Simulation summary

## amorphous mixed oxide of indium, gallium and zinc in the atomic proportions 4:1:1, In atom (bonded to 6 O; 3.87 Å from the defect) at interstitial H (charge -1; as H on metal; nearest metals In at 1.9 Å, In at 2.0 Å, In at 2.7 Å, In at 2.9 Å and In at 3.5 Å)
r²SCAN results
remark: not checked against measurements; a learned potential made the glass; usually not the lowest form at this charge; without the cell's charged background, about 0.2 eV higher per unit of positive charge; with the core hole its sign may differ
initial-state chemical shift of the In 1s binding energy from its mean in the defect-free film: 0.34 eV
ΔE_B(In 1s, initial state) with respect to the same site in the defect-free cell: -0.13 eV

## amorphous oxide of In and Ga in the atomic ratio 1:2, In atom (bonded to 6 O; 2.98 Å from the defect) at interstitial H (charge +1; as a hydroxyl; nearest metals Ga at 2.3 Å, In at 2.6 Å, In at 2.6 Å, Ga at 2.7 Å and Ga at 2.7 Å)
r²SCAN results
remark: not checked against measurements; a learned potential made the glass; without the cell's charged background, about 0.2 eV higher per unit of positive charge; with the core hole its sign may differ
initial-state chemical shift of the In 1s binding energy from its mean in the defect-free film: 0.22 eV
ΔE_B(In 1s, initial state) with respect to the same site in the defect-free cell: 0.04 eV

## amorphous mixed oxide of indium, gallium and zinc in the atomic proportions 3:2:1, In atom (bonded to 6 O; 3.44 Å from the defect) at an O vacancy holding two H (charge +2; as one H on metal and a hydroxyl; the missing O was bonded to 2 In and 1 Ga; nearest metals In at 2.0 Å, In at 2.1 Å, Ga at 2.8 Å, Ga at 3.0 Å and Ga at 3.4 Å)
r²SCAN results
remark: not checked against measurements; a learned potential made the glass; without the cell's charged background, about 0.2 eV higher per unit of positive charge; with the core hole its sign may differ
initial-state chemical shift of the In 1s binding energy from its mean in the defect-free film: -0.18 eV
ΔE_B(In 1s, initial state) with respect to the same site in the defect-free cell: -0.06 eV

## amorphous oxide of In and Zn in the atomic ratio 5:1, In atom (bonded to 6 O; 3.83 Å from the defect) (the higher in shift of 2 such) at an O vacancy holding one H (charge +1; as H on metal; the missing O was bonded to 2 In and 1 Zn; nearest metals Zn at 1.9 Å, In at 2.2 Å, In at 2.6 Å, Zn at 2.7 Å and In at 3.3 Å)
r²SCAN results
remark: not checked against measurements; a learned potential made the glass; includes a lasting rearrangement of the glass; without the cell's charged background, about 0.2 eV higher per unit of positive charge; with the core hole its sign may differ
initial-state chemical shift of the In 1s binding energy from its mean in the defect-free film: 0.00 eV
ΔE_B(In 1s, initial state) with respect to the same site in the defect-free cell: 0.18 eV

## amorphous oxide of In and Ga in the atomic ratio 2:1, In atom (with a share of the trapped electrons; neighbours O at 2.18, 2.18, 2.18 and 2.21 Å; nearest metal In at 2.82 Å; 1.88 Å from the defect) at an O vacancy with one H 2.6 Å away (charge -1; as H on metal; the missing O was bonded to 2 In and 1 Ga; the metals nearest to the vacant site are In at 1.4 Å, In at 1.9 Å, Ga at 2.2 Å, In at 3.4 Å and In at 3.4 Å)
r²SCAN results
remark: not checked against measurements; a learned potential made the glass; metals trap two of the electrons, and in HSE06 such forms are almost never as stable as charge +1; without the cell's charged background, about 0.2 eV higher per unit of positive charge; with the core hole its sign may differ
initial-state chemical shift of the In 1s binding energy from its mean in the defect-free film: 0.27 eV
ΔE_B(In 1s, initial state) with respect to the same site in the defect-free cell: 0.59 eV

## amorphous In-Zn oxide (In:Zn = 1:3), In atom (neighbours O at 2.08, 2.15, 2.24 and 2.31 Å; H at 1.76 Å; nearest metal Zn at 2.95 Å; 1.76 Å from the defect) at interstitial H (charge -1; as H on metal; nearest metals In at 1.8 Å, Zn at 2.5 Å, Zn at 2.6 Å, Zn at 2.7 Å and Zn at 3.2 Å)
r²SCAN results
remark: not checked against measurements; a learned potential made the glass; usually not the lowest form at this charge; without the cell's charged background, about 0.2 eV higher per unit of positive charge; with the core hole its sign may differ
initial-state chemical shift of the In 1s binding energy from its mean in the defect-free film: -0.14 eV
ΔE_B(In 1s, initial state) with respect to the same site in the defect-free cell: -0.30 eV

## amorphous In-Ga oxide (In:Ga = 1:5), In atom (bonded to 4 O; 2.86 Å from the defect) at an O vacancy (charge +2; the missing O was bonded to 1 In and 2 Ga; nearest metals Ga at 2.2 Å, Ga at 2.4 Å, Ga at 2.8 Å, Ga at 2.8 Å and In at 2.9 Å)
r²SCAN results
remark: not checked against measurements; a learned potential made the glass; without the cell's charged background, about 0.2 eV higher per unit of positive charge; with the core hole its sign may differ
initial-state chemical shift of the In 1s binding energy from its mean in the defect-free film: 0.66 eV
ΔE_B(In 1s, initial state) with respect to the same site in the defect-free cell: 0.45 eV

## amorphous In-Ga-Zn oxide (In:Ga:Zn = 2:1:3), In atom (bonded to 5 O; 2.96 Å from the defect) at an O vacancy (charge 0; the missing O was bonded to 1 In, 1 Ga and 1 Zn; nearest metals Ga at 1.7 Å, Zn at 1.7 Å, In at 2.2 Å, In at 3.0 Å and Zn at 3.3 Å)
r²SCAN results
remark: not checked against measurements; a learned potential made the glass; with the core hole its sign may differ
initial-state chemical shift of the In 1s binding energy from its mean in the defect-free film: 0.08 eV
ΔE_B(In 1s, initial state) with respect to the same site in the defect-free cell: 0.05 eV

## amorphous mixed oxide of indium, gallium and zinc in the atomic proportions 5:1:3, In atom (with a share of the trapped electrons; neighbours O at 2.14, 2.26, 2.28, 2.34 and 2.39 Å; nearest metal In at 2.86 Å; 2.01 Å from the defect) at an O vacancy holding one H (charge -1; as H on metal; the missing O was bonded to 3 In and 1 Zn; nearest metals In at 2.0 Å, In at 2.0 Å, Zn at 2.3 Å, In at 2.5 Å and In at 3.7 Å)
r²SCAN results
remark: not checked against measurements; a learned potential made the glass; it may ionize in a larger cell; metals trap two of the electrons, and in HSE06 such forms are almost never as stable as charge +1; without the cell's charged background, about 0.2 eV higher per unit of positive charge; with the core hole its sign may differ
initial-state chemical shift of the In 1s binding energy from its mean in the defect-free film: 0.16 eV
ΔE_B(In 1s, initial state) with respect to the same site in the defect-free cell: 0.24 eV

## amorphous mixed oxide of indium, gallium and zinc in the atomic proportions 4:2:3, In atom (bonded to 6 O; 2.72 Å from the defect) at an O vacancy with one H 3.4 Å away (charge -1; as H on metal; the missing O was bonded to 1 In, 1 Ga and 2 Zn; the metals nearest to the vacant site are In at 1.4 Å, In at 2.1 Å, In at 2.1 Å, Zn at 3.0 Å and Ga at 3.4 Å)
r²SCAN results
remark: not checked against measurements; a learned potential made the glass; metals trap two of the electrons, and in HSE06 such forms are almost never as stable as charge +1; without the cell's charged background, about 0.2 eV higher per unit of positive charge; with the core hole its sign may differ
initial-state chemical shift of the In 1s binding energy from its mean in the defect-free film: 0.78 eV
ΔE_B(In 1s, initial state) with respect to the same site in the defect-free cell: 0.09 eV

## amorphous oxide of In and Ga in the atomic ratio 1:1, In atom (neighbours O at 2.00, 2.03, 2.06 and 2.09 Å; nearest metal Ga at 3.23 Å; 2.26 Å from the defect) at an O vacancy (charge +2; the missing O was bonded to 3 In and 1 Ga; nearest metals In at 2.3 Å, Ga at 2.4 Å, In at 2.6 Å, In at 2.8 Å and In at 3.8 Å)
r²SCAN results
remark: not checked against measurements; a learned potential made the glass; without the cell's charged background, about 0.2 eV higher per unit of positive charge; with the core hole its sign may differ
initial-state chemical shift of the In 1s binding energy from its mean in the defect-free film: 0.57 eV
ΔE_B(In 1s, initial state) with respect to the same site in the defect-free cell: 0.48 eV

## amorphous mixed oxide of indium, gallium and zinc in the atomic proportions 3:1:1, In atom (with a share of the trapped electrons; neighbours O at 2.08, 2.26 and 2.45 Å; H at 2.03 Å; nearest metal Ga at 2.71 Å; 1.5 Å from the defect) at an O vacancy with one H 2.7 Å away (charge -1; as H on metal; the missing O was bonded to 2 In and 1 Ga; the metals nearest to the vacant site are In at 1.5 Å, Ga at 1.7 Å, In at 2.9 Å, Zn at 3.2 Å and In at 3.3 Å)
r²SCAN results
remark: not checked against measurements; a learned potential made the glass; metals trap two of the electrons, and in HSE06 such forms are almost never as stable as charge +1; includes a lasting rearrangement of the glass; without the cell's charged background, about 0.2 eV higher per unit of positive charge; with the core hole its sign may differ
initial-state chemical shift of the In 1s binding energy from its mean in the defect-free film: 0.46 eV
ΔE_B(In 1s, initial state) with respect to the same site in the defect-free cell: 0.14 eV

## low-density amorphous InGaZnO4 (5.24 g/cm³), In atom (neighbours O at 2.09, 2.10, 2.11, 2.24 and 2.42 Å; nearest metal Ga at 3.05 Å; 3.4 Å from the defect) at interstitial H (charge +1; as a hydroxyl; nearest metals Zn at 2.4 Å, Zn at 2.4 Å, Zn at 2.7 Å, In at 2.8 Å and Ga at 2.9 Å)
r²SCAN results
remark: not checked against measurements; a learned potential made the glass; includes a lasting rearrangement of the glass; without the cell's charged background, about 0.2 eV higher per unit of positive charge; with the core hole its sign may differ
initial-state chemical shift of the In 1s binding energy from its mean in the defect-free film: 0.39 eV
ΔE_B(In 1s, initial state) with respect to the same site in the defect-free cell: 0.53 eV

## amorphous oxide of In and Ga in the atomic ratio 3:1, In atom (with a share of the trapped electrons; neighbours O at 2.12, 2.14, 2.17, 2.23 and 2.24 Å; nearest metal In at 2.95 Å; 2.17 Å from the defect) at an O vacancy with one H 2.6 Å away (charge -1; as H on metal; the missing O was bonded to 3 In; the metals nearest to the vacant site are In at 1.6 Å, In at 2.2 Å, In at 2.5 Å, In at 2.8 Å and Ga at 3.0 Å)
r²SCAN results
remark: not checked against measurements; a learned potential made the glass; it may ionize in a larger cell; metals trap two of the electrons, and in HSE06 such forms are almost never as stable as charge +1; without the cell's charged background, about 0.2 eV higher per unit of positive charge; with the core hole its sign may differ
initial-state chemical shift of the In 1s binding energy from its mean in the defect-free film: -0.03 eV
ΔE_B(In 1s, initial state) with respect to the same site in the defect-free cell: 0.29 eV